Computed values

Within r²SCAN, for the best-conducting or the mean polarisation, Mg2Rh in Pnma is found to have an energy of the lowest-lying plasmon mode for the most conducting or the mean polarization of 14.25 eV.
Ca2OsSiI in R3m (wavelength: 633, thickness: 10) was studied in r²SCAN, for the best-conducting or the mean polarisation, where its energy of the lowest-lying plasmon mode for the most conducting or the mean polarization equals 1.20 eV and its photon energy at which the imaginary part of the interband dielectric function reaches 1 (highest-conductivity polarization or polarization average) equals 1.30 eV.
Within r²SCAN, for the best-conducting or the mean polarisation, 1T-LiTiS2 in P-3m1 is found to have an energy of the lowest-lying plasmon mode for the most conducting or the mean polarization of 1.50 eV.
Within r²SCAN, for the best-conducting or the mean polarisation, BaAu2As2 in I4/mmm is found to have an energy of the lowest-lying plasmon mode for the most conducting or the mean polarization of 12.64 eV.
CaBiI in Cmcm was studied in r²SCAN, for the best-conducting or the mean polarisation, where its energy of the lowest-lying plasmon mode for the most conducting or the mean polarization equals 2.43 eV.
Within r²SCAN+rVV10, for the best-conducting or the mean polarisation, TlTe in Pm-3m is found to have an energy of the lowest-lying plasmon mode for the most conducting or the mean polarization of 2.30 eV.
MgPd2In2 in P-3m1 was studied in r²SCAN+rVV10, for the best-conducting or the mean polarisation (remark: above a zero of ε1 at 2.13 eV that is too damped to count), where its energy of the lowest-lying plasmon mode for the most conducting or the mean polarization equals 12.22 eV.
Within r²SCAN, for the best-conducting or the mean polarisation, NaIrSn4 in I4/mcm is found to have an energy of the lowest-lying plasmon mode for the most conducting or the mean polarization of 14.39 eV.
BiNbSe2 in P-6m2 (wavelength: 633, thickness: 10) was studied in r²SCAN+rVV10, for the best-conducting or the mean polarisation, where its energy of the lowest-lying plasmon mode for the most conducting or the mean polarization equals 19.43 eV.
BeTeCl2 in I-4m2 was studied in r²SCAN+rVV10, for the best-conducting or the mean polarisation, where its energy of the lowest-lying plasmon mode for the most conducting or the mean polarization equals 3.54 eV.
LuPtZn in Pnma (wavelength: 633, thickness: 10) was studied in PBEsol, for the best-conducting or the mean polarisation (remark: above a zero of ε1 at 3.24 eV that is too damped to count), where its energy of the lowest-lying plasmon mode for the most conducting or the mean polarization equals 14.26 eV.
Pd2Te in Fm-3m was studied in r²SCAN, for the best-conducting or the mean polarisation, where its energy of the lowest-lying plasmon mode for the most conducting or the mean polarization equals 15.32 eV.
Within r²SCAN, for the best-conducting or the mean polarisation, Li6Hg in R-3 is found to have an energy of the lowest-lying plasmon mode for the most conducting or the mean polarization of 7.30 eV.
Within r²SCAN+rVV10, for the best-conducting or the mean polarisation, Hg3Cd in P63/mmc is found to have an energy of the lowest-lying plasmon mode for the most conducting or the mean polarization of 6.79 eV.
CaCdTl4 in Cmmm (wavelength: 300, thickness: 10) was studied in PBEsol, for the best-conducting or the mean polarisation, where its energy of the lowest-lying plasmon mode for the most conducting or the mean polarization equals 9.47 eV.
Within r²SCAN, for the best-conducting or the mean polarisation, LiCu3S8 in R-3 is found to have an energy of the lowest-lying plasmon mode for the most conducting or the mean polarization of 1.96 eV.